Simulation summary

## Bi2SSeTe [R3m, rhombohedral], two-dimensional crystal, 3-layer
optB88-vdW results
remark: doubtful
IP: 4.74 eV

## TiHf2CN2 [P3m1, trigonal], substitutional Cl on the C site, substituted fraction x = 1/4
DFT-LDA results
remark: doubtful: it includes the strain energy of another functional's geometry
substitution energy: 1.40 eV